Simulation summary

1. carbon (C) in Fd-3m, No. 227, substitutional Cl (Cl_C), M_tot = 2 μ_B at q = +1, M_tot = 3 μ_B at q = 0: HISS (remark: the spin is unsure; this method missed its lab check) charge-state transition level (0/+) referenced to the VBM 3.13 eV, charge-state transition level (0/+) under the CBM 2.89 eV
2. α-quartz SiO2 in P3221, Mg on Si's site next to interstitial Li, in its lowest form at each charge: DD-r2SCAN (remark: not checked against measurements) charge-state transition level (-/0) referenced to the VBM 3.86 eV, linear pressure coefficient of ε(0/-1) − E_VBM 1 meV/GPa, pressure coefficient of the energy separation from the (0/-1) level up to the CBM 128 meV/GPa